DFT results

Crystal  System  Theory  Remark  Net spin on all the C atoms [electrons]  Net spin on all the Mg atoms [electrons]  Net spin on all the Si atoms [electrons]  Net spin on all the Ti atoms [electrons]
4H-SiC  Mg-for-Si substitution adjacent to a Ti-for-Si substitution, 4H phase, net charge 0, total spin 1, both on silicon k sites, approximate point group C1  PBEsol on HSE06 geometries  the ground state is unsure  1.73  0.08  0.14  0.04